DFT results

Formula & Symmetry & Theory & Result \\
\hline
K$_{2}$Hf(PO$_{4}$)$_{2}$ & P-3 & r2SCAN meta-GGA & volume per atom 16.0 Å³/atom \\
ZrCo$_{2}$Ge$_{2}$ & I4/mmm & r2SCAN meta-GGA & ε$_{2}$^inter(0.5 eV) 62; ε$_{2}$^inter(0.75 eV) 38; ε$_{2}$^inter(1 eV) 29; ε$_{2}$^inter(1.25 eV) 21; ε$_{2}$^inter(1.5 eV) 16; ε$_{2}$^inter(2 eV) 14 \\
CsCu2F7 & C2/c & r2SCAN meta-GGA & energy offset between the first and second valence bands 0.00 eV \\
C$_{20}$H$_{12}$N$_{6}$O$_{2}$ & P2$_{1}$/c & r²SCAN+rVV10 & average QTAIM atomic volume of C 9.9 Å^3; average QTAIM atomic volume of H 6.3 Å^3; average QTAIM atomic volume of O 14.2 Å^3; average QTAIM atomic volume of N 15.3 Å^3 \\
CmBS$_{3}$ & Pna2$_{1}$ & r2SCAN meta-GGA & m$_{e}$* along a 2.2 m_e; effective electron mass in the b direction 4.7 m_e; electron effective mass m$_{e}$* along the c direction 4.8 m_e \\
InS & P6$_{3}$/mmc & r²SCAN + SOC & VB spin splitting 0.00 meV; valence-band spin-splitting strength α$_{v}$ 0.00 eV Å; conduction-band spin splitting 0.00 meV; spin-splitting coefficient α$_{CB}$ 0.00 eV Å \\
Ba$_{2}$AuGa$_{7}$ & P4mm & r2SCAN meta-GGA & 5p orbital population per Ba atom (occupied states) 5.9; band center ε_5p − E$_{F}$ of occupied Ba states -13.49 eV; 5d orbital population per Au atom (occupied states) 9.6; band center ε_5d − E$_{F}$ of occupied Au states -4.99 eV; 4s orbital population per Ga atom (occupied states) 1.2; band center ε_4s − E$_{F}$ of occupied Ga states -6.13 eV \\
Yb$_{2}$Ge$_{2}$O$_{7}$ & Fd-3m & r2SCAN meta-GGA & E$_{f}$ -2.67 eV atom⁻¹ \\
ScAu$_{5}$ & C2/m & r2SCAN meta-GGA & ħω_p 5.03 eV; rms Fermi velocity ⟨v_F²⟩^(1/2) 6.75 ×10⁵ m/s; bulk resistivity × electron mean free path 14.0 ×10⁻¹⁶ Ω m²; ħω_p,min 4.80 eV; maximum plasma frequency 5.40 eV; ρλ product along the best axis 12.9 ×10⁻¹⁶ Ω m² \\
KRh$_{2}$Se$_{4}$ & P2/m & r²SCAN+rVV10 & C$_{abs}$/V of a small sphere in water (400–700 nm) 12 μm²/μm³; C$_{abs}$/V of a small sphere in water (700–1350 nm) 2.7 μm²/μm³ \\
Ti$_{2}$Pt$_{9}$Al & P4/mmm & r2SCAN meta-GGA & EFG tensor eigenvalue V$_{zz}$ for Ti 0.15 ×10²¹ V/m²; quadrupole asymmetry parameter for titanium 0.00; unsigned quadrupole coupling constant (QCC) of Ti 0.913 MHz; position of the highest-frequency peak in the titanium NQR spectrum 0.196 MHz; EFG tensor eigenvalue V$_{zz}$ for Al 0.09 ×10²¹ V/m²; quadrupole asymmetry parameter for aluminum 0.00 \\
TaCoRuCu & Pmmm & r2SCAN meta-GGA & net magnetization 0.00 μ_B/atom \\